Computed values

Crystal & Space group & Theory & Remark & Result \\
\hline
orthorhombic Ba$_3$Au$_2$In$_3$ & Cmcm, orthorhombic & r2SCAN & - & average QTAIM atomic volume of Ba 30.6 Å3; average QTAIM atomic volume of Au 32.8 Å3; average QTAIM atomic volume of In 34.1 Å3 \\
hexagonal YZr$_2$Cu$_6$ & P6/mmm, hexagonal & r2SCAN & metallic, and in good metals electrons carry most of the heat & bulk-to-shear modulus ratio 3.20; longitudinal elastic wave velocity (v$_l$) 4.57 km/s; transverse sound velocity 2.15 km/s; mean sound velocity v$_m$ 2.42 km/s; Debye temp. 286 K; minimal lattice thermal conductivity (k$_{min}$) 0.78 W/(m K) \\